Simulation summary

When LaUMoO₆ (P-31c) is calculated with r2SCAN+U, the enthalpy of formation is -3.07 eV/atom.

When Cs3Pm3PuS8 (R-3m) is calculated with r2SCAN+rVV10, the mh* (ab plane) is 1.1 m_0 and the hole effective mass along c is 18 m_0.

When C₃₂H₂₈CuN₄O₈ (P-1) is calculated with r2SCAN+rVV10, the spin splitting between the valence band edges is 0.10 eV and the opposite-spin conduction band edge above the CBM is 0.02 eV.

When Ba₂AgAlS₄ (P2₁/c) is calculated with r2SCAN+rVV10, the Ag 4d PDOS per atom integrated over occupied states is 9.9, the centroid of the occupied Ag 4d PDOS (E_VBM = 0) is -3.04 eV, the Ba 5p PDOS per atom integrated over occupied states is 6.0, the centroid of the occupied Ba 5p PDOS (E_VBM = 0) is -12.05 eV, the Al 3p PDOS per atom integrated over occupied states is 1.7 and the S 3p PDOS per atom integrated over occupied states is 5.2.